Calculated properties

1. kusachiite (copper bismuth oxide): DFT (r2SCAN) magnetization M 0.00 μB per atom
2. tetragonal ordered CdTe₀.₅S₀.₅ in P4̄m2: HSE06+D3 magnetization M 0.00 μB per atom
3. tetragonal V₅Sb₄ in I4/m: DFT (r2SCAN) magnetization M 0.64 μB per atom
4. monoclinic PbNbF₆ in C2/m: DFT (r2SCAN) (remark: the magnetic order is undecided) magnetization M 0.12 μB per atom
5. V6W3Mo in P21/m: DFT (r2SCAN) magnetization M 0.14 μB per atom
6. ScNiP in Pnma: DFT (r2SCAN) magnetization M 0.00 μB per atom
7. Mg2Mn3O8 in C2/m: r2SCAN+U magnetization M 0.00 μB per atom
8. monoclinic CaFeF₅ in P2₁/c: r2SCAN+U magnetization M 0.00 μB per atom
9. rhombohedral In₂Te₂Se in R3̄m: r2SCAN+rVV10 magnetization M 0.00 μB per atom
10. orthorhombic Hf₃SiC in Cmcm: DFT (r2SCAN) magnetization M 0.00 μB per atom
11. cubic Ti₃TaC₄ in Pm3̄m: DFT (r2SCAN) magnetization M 0.00 μB per atom
12. Ti₂InC MAX phase: DFT (r2SCAN) magnetization M 0.00 μB per atom
13. V2O3 in Ia-3: hybrid DFT (HSE06) magnetization M 0.00 μB per atom
14. orthorhombic MnFeB₃ in Cmcm: DFT (r2SCAN) magnetization M 0.00 μB per atom
15. cubic WRu₂Zn in Fm3̄m: DFT (r2SCAN) magnetization M 0.00 μB per atom
16. tetragonal TiRu₅Si₄ in P4/mmm: DFT (r2SCAN) magnetization M 0.00 μB per atom
17. tetragonal GdFeSi in P4/nmm: DFT (r2SCAN) magnetization M 1.80 μB per atom; vs experimental value: saturation moment per atom 2.37 μB (PbFCl type)
18. tetragonal lithium cyanamide in I4/mmm: r2SCAN+rVV10 magnetization M 0.00 μB per atom
19. Zn3Te2Se in Cc: r2SCAN+rVV10 magnetization M 0.00 μB per atom
20. orthorhombic Sr₂IrO₅ in Pnma: r2SCAN+rVV10 magnetization M 0.00 μB per atom
21. tetragonal CuZn₂GaTe₄ in I4̄2m: r2SCAN+rVV10 magnetization M 0.00 μB per atom
22. orthorhombic Th₂RuSi₃ in Imm2: DFT (r2SCAN) magnetization M 0.00 μB per atom
23. tetragonal SrTi₂Nb₂O₆ in P4/mmm: DFT (r2SCAN) magnetization M 0.00 μB per atom
24. orthorhombic MnPd₆Zn₅ in Cmmm: DFT (r2SCAN) magnetization M 0.00 μB per atom
25. orthorhombic K₂VO₃ in Cmcm: r2SCAN+U (remark: the magnetic order is undecided) magnetization M 0.17 μB per atom
26. fluorite-type cobalt disilicide in Fm3̄m: DFT (r2SCAN) magnetization M 0.00 μB per atom
27. trigonal dititanium nitride in P3̄1m: DFT (r2SCAN) magnetization M 0.00 μB per atom
28. Ba2NbO4 in I4/mmm: DFT (r2SCAN) magnetization M 0.00 μB per atom
29. trigonal YSc₂N₃ in P3̄m1: r2SCAN+rVV10 magnetization M 0.00 μB per atom
30. orthorhombic SiAsS in Pnna: vdW-DF3-opt2 magnetization M 0.00 μB per atom
31. tetragonal Al₂SiTe in I4̄2d: r2SCAN+rVV10 magnetization M 0.00 μB per atom
32. monoclinic sodium cyanate in Cm: DFT (r2SCAN) magnetization M 0.00 μB per atom